Simulation summary

Within r²SCAN, AlCu3HfLu [No. 186] is found to have a density of 9.97 g/cc, a decomposition energy ΔEd (compound minus competing phases) of 75 meV per atom, a cohesive energy of 4.61 eV per atom and a DOS at the Fermi level of 0.72 per eV per atom.

MgLi4Se3 [No. 44] was studied in DD-r²SCANH with spin-orbit coupling, where its calculated electronic band gap equals 4.84 eV.

GdPt4Cd [F-43m] was studied in r²SCAN, where its ΔHf equals -0.87 eV per atom.

Mn(HPO3)(HPO4) [P1] was studied in r²SCAN+U, where its maximum on-site magnetic moment equals 2.56 Bohr magnetons, its μ0M equals 0.00 T and its FM stabilisation energy against the most favourable competing order equals -2 meV per magnetic atom.